Simulation summary

With HSE06, we obtain for ordered GeTe₀.₆Se₀.₂S₀.₂ [R3m] a calculated direct band gap of 0.93 eV.

Calculations on BaO₆PbTi₂ [P6₃mc] with r²SCANh (remark: without LO-TO splitting) yield a maximum zone-center phonon frequency (no LO-TO splitting) of 825 1/cm.

With r2SCAN, we obtain for the GaGe₃O₄Sc₄(203) surface [P4̄m2] a surface energy γ of 1.0 J/m2.

With r²SCAN+U, for one domain at 0 K, we obtain for BiFeHfO₆Pb [R3] an absolute c-axis piezoelectric strain coefficient d33 of 15.5 pC/N.